[DFT-PBEsol] cubic boron arsenide: directional harmonic mean hole mass ⟨1/m_h*⟩⁻¹ = 0.229 m₀
[DFT-PBE] Sn₂Li₂C₃ (R3m), +1.6% (0001) biaxial strain, out-of-plane dimension fixed: N(E) within ~0.2 eV of E_F = 0.370 states/eV per atom, strain energy E_s = 4.881 meV per atom, average in-plane stress (tensile positive) = 3.069 GPa
[PET-OMat-S (machine-learned potential)] PdPtNi2 (R-3m): formation energy from the elements = 0.00 eV per atom
[revTPSS] InGaAs2 (P3m1), -1.5% biaxial strain in the (0001) plane: calculated band gap E_g = 0.00 eV; vs measured: unstrained Ga0.5In0.5As (alloy, F-43m): band gap = 0.81 eV
[DFT-PBEsol] Hg3AsSe4I, sheet, +2% biaxial strain in its plane: mean distance to the closest neighbouring atom = 2.562 Å, thickness d from the bottommost to the topmost atom = 3.426 Å, shortest I–neighbor distance in the first coordination shell = 3.055 Å, longest I–neighbour distance in the first coordination sphere = 3.055 Å
[Tersoff (force field)] Ge₃Si (P-3m1), (11-20) biaxial strain, ε = -1% (remark: without LO-TO splitting): top zone-centre optical mode = 439 1/cm
[MACE-MPA-0 (machine-learned potential)] Mg4ReN4 (P-43m), -1.5% biaxial strain in the (001) plane: strain energy E_s = 4.038 meV per atom, average in-plane stress (tensile positive) = -3.500 GPa
[DFT-PBEsol] In2GaAlO6 (Cm): calculated band gap E_g = 1.80 eV
[DFT-PBEsol] NiPtFeMn (P4mm): net magnetic moment μ = 1.81 μB/atom
[PBE+D3(BJ)] ZrCl4 (C2/c), on the lattice of TiCl4: softest optical mode frequency at q = 0 (negative if unstable) = 65.28 1/cm, mean electronic dielectric constant ε_∞ = 3.737, long-wavelength index of refraction (isotropic average) = 1.933
[HSE06@PBE] SnZn₂GeO₆ (R3), under uniaxial strain of +2% in the [0001] direction: calculated band gap E_g = 3.84 eV
[PBE+D3(BJ)] ZrPCl (P3m1), +1.2% biaxial strain in the (0001) plane: mean atomic volume = 23.2 Å³/atom
[GFN1-xTB (tight binding)] MoW₂Se₆, 2D slab: calculated band gap E_g = 1.74 eV
[DFT (LDA)] tantalum(V) nitride (Cmcm), (001) biaxial strain, ε = -2.4%: directional harmonic mean hole mass ⟨1/m_h*⟩⁻¹ = 0.504 m₀
[DFT-PBE] Ti3V3C4 (P3m1): net magnetic moment μ = 0.19 μB/atom
[PBE+U] AlFeBi₂O₆ (C2/m), at p = 4 GPa (remark: doubtful: the result may owe much to the strain of another method's geometry): N(E) within ~0.2 eV of E_F = 0.036 states/eV per atom, spin polarisation near the Fermi level = 34.21 %, largest on-site spin moment = 4.211 μB